First-principles data

With r2SCAN meta-GGA, we obtain for GaMn2Mo(110) surface [Fm-3m, #225] (6.2 Å film) (remark: doubtful) a specific surface energy of 1.7 J/m2.